DFT results

According to optB88-vdW//rev-vdW-DF2, the reaction Ru(acac)(CO)* → Ru(acac)* + CO* on Ru(0001) (acac: acetylacetonate) (remark: this method puts whole depositions too far uphill) has an energy of reaction with all species adsorbed separately of 0.14 eV.

According to rev-vdW-DF2//r2SCAN+rVV10, the reaction C4H7O* → C3H7* + CO* at a full inhibitor layer of butanoic acid (bound by nPrCOOH → C4H7O* + O* + ½ H2; 3.9 per nm²) on clean Mo(110) (1.54 nm² cell) (remark: r2SCAN+rVV10 missed its lab check on layers' densities and losses; the products may lie far above their lowest places) has a reaction energy excluding product desorption of 1.34 eV.

At the rev-vdW-DF2//r2SCAN+rVV10 level, the reaction GaMe3 → C3H8Ga* + H* (by C-H scission, with the H going to the surface's N; GaMe3 = trimethylgallium) on bare (100) face of TiN (1.16 nm² cell) (remark: not checked against measurements) shows a reaction energy from the separated reactants to the adsorbed products of 0.07 eV.

According to rev-vdW-DF2, the reaction star-C4* → CCC* + C* on Al-terminated Al3Ti(110) (star-C4: three bare carbon atoms around a fourth) (remark: not checked against measurements) has an energy of reaction with all species adsorbed separately of -0.96 eV.

According to r2SCAN+rVV10//rev-vdW-DF2, Ta–ligand bond scission (Ta((CH$_{3}$)$_{3}$CNH)(NH)* → Ta(NH)* + (CH$_{3}$)$_{3}$CNH*) on the N termination of ε-TaN(10$\bar{1}$1) (remark: this method puts whole depositions too far uphill) has an energy of reaction with all species adsorbed separately of 0.02 eV.

According to r2SCAN+rVV10//rev-vdW-DF2, Al–acac bond breaking (Al(acac)Cl* → AlCl* + acac*) on the Al/Ir-terminated IrAl(110) slab (acac: acetylacetonate) (remark: this method puts whole depositions too far uphill) has an energy of reaction with all species adsorbed separately of 0.94 eV.

According to RPBE//rev-vdW-DF2, CH$_{2}$CHCH_ads → CHCHCH_ads + H_ads on silicon-terminated TiSi$_{2}$(111) with the C54 structure (remark: not checked against measurements) has an energy of reaction with all species adsorbed separately of 0.06 eV.

According to rev-vdW-DF2, H$_{2}$O(a) → OH(a) + H(a) on CoAl(110)-Al/Co (remark: not checked against measurements) has an energy of reaction with all species adsorbed separately of -1.15 eV.

At the rev-vdW-DF2 level, the reaction Co(acac)2* + H* → Co(acac)* + Hacac* on Si-terminated CoSi2(111) (Hacac: acetylacetone (enol), acac: acetylacetonate) (remark: this method puts whole depositions too far uphill) shows an energy of reaction with all species adsorbed separately of -0.48 eV.

According to rev-vdW-DF2//r2SCAN+rVV10, the reaction [C6H6N]* + HfCpCl3 → Cl* + [C6H6N]Hf(C5H5)Cl2 (HfCpCl3 = trichloro(cyclopentadienyl)hafnium) at a full inhibitor layer of aniline (bound by aniline → C6H6N* + ½ H2; 5.4 per nm²) on clean Cu(111) (1.48 nm² cell) (remark: not checked against measurements; a surface atom is drawn up, over an unknown barrier; the separated products may be too high) has a reaction energy from the separated reactants to the separated products of 1.47 eV.

According to r2SCAN+rVV10//rev-vdW-DF2, H$_{2}$(a) → 2 H(a), Al$_{3}$Sc(111), Al/Sc termination (remark: not checked against measurements) has an energy of reaction with all species adsorbed separately of -0.71 eV.

At the r2SCAN+rVV10//rev-vdW-DF2 level, dissociation of adsorbed AlH(CH$_{3}$)$_{2}$F into adsorbed AlH(CH$_{3}$)$_{2}$ and an adsorbed F atom on Al-terminated γ-TiAl(110) (remark: this method puts whole depositions too far uphill; the slab's lower magnetic state isn't used) shows an energy of reaction with all species adsorbed separately of 0.23 eV.